First-principles data

Q: What does r2SCAN give for NaMnCrCl6 in R3, No. 146?
A: The ΔH_f is -1.6 eV/atom.

Task: estimate the HSE06 result for KMnHO in Cc, No. 9.
Answer: calculated smallest direct gap 3.36 eV

Q: What does r2SCAN give for Li2Ba2Y3H12 in I4mm, No. 107?
A: The net spin moment is 0.0 Bohr magnetons per atom.

Task: estimate the r2SCAN+rVV10 result for LiPbF3 in R-3c.
Answer: ρ 7.75 g/cm³ and energy of cohesion 4.30 eV/atom

Task: estimate the r2SCAN result for LiFeNi2Sb2 in I-42d, No. 122.
Answer: ρ 7.13 g/cm³, energy above the lowest-energy combination of other phases 38 meV per atom, energy of cohesion 3.72 eV/atom and DOS at the Fermi level 0.37 per eV per atom

Task: estimate the r2SCAN result for AcMnGe in P4/nmm, No. 129.
Answer: ρ 7.80 g/cm³, energy above the lowest-energy combination of other phases 11 meV per atom, energy of cohesion 4.14 eV/atom and DOS at the Fermi level 0.18 per eV per atom

Task: estimate the r2SCAN+U result for Ba3VO5 in P4/mmm, No. 123.
Answer: ρ 6.05 g/cm³ and energy above the lowest-energy combination of other phases 31 meV per atom

Q: What does r2SCAN+rVV10 give for Na2MoCl4 in P4/mmm, No. 123?
A: The cell volume per atom is 23 Å^3/atom.

Q: What does HSE06 give for NiGaO(AsO4) in C2/c, No. 15?
A: The net spin moment is 0.0 Bohr magnetons per atom.

Task: estimate the r2SCAN result for NaSrFe2O6 in R3, No. 146.
Answer: ρ 4.55 g/cm³, energy above the lowest-energy combination of other phases 80 meV per atom and energy of cohesion 4.74 eV/atom

Q: What does HSE06 give for ReAsBr in F-43m, No. 216?
A: The calculated VBM–CBM gap is 1.1 eV.

Q: What does r2SCAN+U+rVV10 give for Rb2Mn2Pd3Br12 in P2_1/m, No. 11?
A: The calculated VBM–CBM gap is 1.2 eV.